Computed values

## intermetallic AgCuAl2 (space group I4/mmm, tetragonal), on the lattice of AgCuZn2
DFT (PBEsol) results
basal-plane ρ_e-ph at 300 K: 8.147 micro-ohm cm
ρ_c (phonon-limited, 300 K): 7.530 micro-ohm cm
λ: 0.399
electron mean free path λ (300 K): 11.35 nm

## intermetallic MoRu2 (space group P63/mmc, hexagonal)
DFT (r2SCAN) results
basal-plane ρ_e-ph at 300 K: 16.18 micro-ohm cm
ρ_c (phonon-limited, 300 K): 20.85 micro-ohm cm
λ: 0.777
electron mean free path λ (300 K): 4.421 nm